Calculated properties

Task: estimate the CCSD(T)//ωB97X-D3(BJ) result for the gas-phase ion-pair formation e⁻ + GaMe2(SH) → GaMe2⁺ + SH⁻ + e⁻ (remark: not checked against measurements).
Answer: thermodynamic threshold energy at 0 K 7.56 eV

Q: What does CCSD(T)//ωB97X-D3(BJ) give for the gas-phase dissociative electron attachment e⁻ + AlF3(OMe2) → AlF2(OMe2)⁻ (as loosely held pieces) + F (remark: not checked against measurements)?
A: The thermodynamic threshold energy at 0 K is 5.98 eV.